First-principles data

Calculations on tin arsenide [I4mm, No. 107] (constrained to the SnP lattice) with GGA-PBE yield a ρλ figure of merit for basal-plane transport of 9.143 10⁻¹⁶ Ω m² and a c-axis resistivity scaling figure of merit (ρ$_{0λ}$) of 47.53 10⁻¹⁶ Ω m². With r²SCAN, we obtain for body-centered tetragonal indium (+1.5% biaxial strain parallel to (001), zero out-of-plane strain) a ρλ figure of merit for basal-plane transport of 7.025 10⁻¹⁶ Ω m² and a c-axis resistivity scaling figure of merit (ρ$_{0λ}$) of 7.931 10⁻¹⁶ Ω m². With GGA-PBEsol, we obtain for WNbC [R3m, No. 160] (constrained to the WMoC lattice) a ρλ figure of merit for basal-plane transport of 7.124 10⁻¹⁶ Ω m² and a c-axis resistivity scaling figure of merit (ρ$_{0λ}$) of 7.327 10⁻¹⁶ Ω m². Calculations on AlB2-type NbB2 [P6/mmm] with GGA-PBEsol yield a ρλ figure of merit for basal-plane transport of 6.055 10⁻¹⁶ Ω m² and a c-axis resistivity scaling figure of merit (ρ$_{0λ}$) of 6.025 10⁻¹⁶ Ω m².